Calculated properties

## Ba8Nb7O24 in P3m1
r2SCAN results
shear elastic modulus: 58 GPa